Simulation summary

Crystal & Symmetry & System & Theory & Result & expt. \\
\hline
Cs$_2$CuAsBr$_6$ & P4/mmm, No. 123 & - & PBEsol & average volume per atom 29.7 Å^3/atom & - \\
CoPtNi$_2$Al$_4$ & I4/mmm, No. 139 & (001) biaxial strain, ε = -1% & revPBE & net spin moment 0.13 μ_B/atom & - \\
Tl$_3$AsSe$_3$ & R3m, No. 160 & - & GW (G₀W₀@PBE) & calculated min. direct gap 1.237 eV & band gap 1.3 eV \\
rocksalt InN & - & - & PBEsol & Voigt–Reuss–Hill shear modulus 104.8 GPa; aggregate Young's modulus Y (VRH) 263.2 GPa; total energy per atom referenced to the wurtzite (B4) structure 163.5 meV per atom; Poisson's ratio (Hill) 0.255; isotropic aggregate V$_P$ 6.123 km/s; transverse acoustic velocity v$_T$ in polycrystalline form 3.510 km/s & - \\